Simulation summary

Task: estimate the r2SCAN+rVV10 result for Nb₂MoSe₄Te₂ (space group P3m1) (-0.5% uniaxial strain along [1-100]).
Answer: volume 24.1 Å³/atom

Task: estimate the r2SCAN meta-GGA result for Pd₂PTe₃ (space group P3̄m1) (on the lattice of Pd2AsTe3).
Answer: computed band gap 0.00 eV

Q: What does MACE-MPA-0 (machine-learned potential) give for Ag₂InO₄ (space group I4₁/a)?
A: The volume is 12.4 Å³/atom.

Q: What does EAM (force field) give for FePt₃Pd₈ (space group P2/m) (remark: without LO-TO splitting)?
A: The highest zone-center phonon is 218 cm-1.

Q: What does LAK give for Sn2BO3Br (space group P321) (on the lattice of Pb2BO3Br)?
A: The computed band gap is 3.05 eV.

Task: estimate the DFT (PBEsol) result for VInO3 (space group P63/mmc).
Answer: magnetic moment 0.40 μB/atom

Task: estimate the r2SCAN meta-GGA result for MgV₂Se₄ (space group C2/m).
Answer: volume 19.2 Å³/atom

Task: estimate the MACE-MPA-0 (machine-learned potential) result for TiSiC2 (space group P63mc) (+1.2% shear strain between [0001] and [11-20]).
Answer: energy relative to the unstrained cell 0.332 meV/atom and shear stress 0.761 GPa

Q: What does MN12-SX give for LiVTe2 (space group P63/mmc) (remark: doubtful: the gap is so narrow that the bands may be crossed or inverted)?
A: The computed smallest direct gap is 0.120 eV.

Task: estimate the r2SCAN meta-GGA result for Cs₄IrS₄ (space group C2/m) (remark: not the ground state).
Answer: bulk modulus 16 GPa

Task: estimate the DFT (PBEsol) result for Ag₁₀AlCd (space group C2/m) (-1.5% biaxial strain in the (010) plane).
Answer: density of states within about 0.4 eV of the Fermi level 0.275 states/eV per atom, energy relative to the unstrained cell 3.929 meV/atom and mean in-plane stress, positive in tension -2.612 GPa

Q: What does WC give for CsMg₂Cd₂As₃ (space group Pmmm)?
A: The volume is 26.6 Å³/atom.